Computed values

According to r2SCAN, LaMg2Pd4Al intermetallic (space group R-3m) has an average Bader charge of La of 1.52 e, an average Bader charge of Mg of 1.55 e, an average Bader charge of Pd of -1.57 e and an average Bader charge of Al of 1.67 e.
According to r2SCAN, LaYRh2Ge4 (lanthanum yttrium rhodium germanide) (space group Immm) has an ωp of 2.95 eV, a Fermi velocity vF (rms) of 4.58 ×10⁵ m/s, a ρ0 × λ of 28.0 ×10⁻¹⁶ Ω m², a minimum plasma energy ħω_p of 1.62 eV, a largest principal value of ωp of 4.55 eV and a ρ × λ (best axis) of 12.6 ×10⁻¹⁶ Ω m².
According to r2SCAN shifted to the HSE06 gap, MgO (magnesium oxide) (space group P3m1) has a no(589 nm) of 1.65 and an index of refraction for c-polarized light (589 nm) of 1.66. Measurements on MgO (Fm-3m) find a refractive index of 1.715 (at 1529.52 nm, 296.45 K). Measurements on MgO (periclase, Fm-3m) find a refractive index of 1.74 (visible light).
At the r2SCAN level, ScNiGaN (scandium nickel gallium nitride) (space group P4/nmm) shows a volume of 13 Å3/atom.
According to r2SCAN, Zr4RuPd intermetallic (space group Cmmm) has a formation energy from the elements of -0.4 eV per atom.
At the HSE06 level, BaHf2F10 (space group C2/c) shows a calculated band gap Eg of 9.1 eV.
According to HSE06, Ba2RhNpS6 (barium rhodium neptunium sulfide) (space group C2/m) has a calculated smallest valence-to-conduction band separation at the same k-point of 1.09 eV.
According to r2SCAN+rVV10, C3H10N10O2 (space group P-1) has a me* at 3° from the (010) plane normal of 12 mₑ and an electron effective mass at 3° from the a axis of 26 mₑ.
According to r2SCAN+U, CuNb2O6 (copper niobium oxide) (space group C2) has a formation energy from the elements of -2.5 eV per atom.
According to r2SCAN, Pu2Si2O7 (space group C2/m) has a volume of 14 Å3/atom.
At the r2SCAN+U level, KGaUBr6 (potassium gallium uranium bromide) (space group P-31c) shows an energy separation between the spin-up and spin-down valence band maxima of 0.25 eV and a fully spin-polarised energy range at the bottom of the conduction band of 0.98 eV.
According to r2SCAN, La2Pd3InSi4 (space group P-4m2) has an imaginary part of the interband dielectric function at 3 eV of 14 and an imaginary part of the interband dielectric function at 5 eV of 7.8.